Simulation summary

1. MgZn2O3 in P3m1: rev-vdW-DF2 average electron effective mass 0.21 m0
2. tetragonal BiGa2LaO6 in P4/mmm, tetragonal, at 9 GPa: PBE (remark: doubtful) average electron effective mass 0.43 m0